At the DFT-PBEsol level, polar orthorhombic (Pca21) HfO2 with Sc on 6.25% of the cation sites and Nb on 6.25% of the cation sites (stress-free, one quasi-random Hf28Sc2Nb2O64 cell, uniform polarization reversal through the tetragonal structure) (remark: not checked against measurements) shows a ferroelectric switching barrier of 74.5 meV per formula unit, a total energy change on polarization reversal with the dopant configuration frozen of -0.6 meV per formula unit and a ½ΔP on switching, c-axis component of 55.1 μC/cm².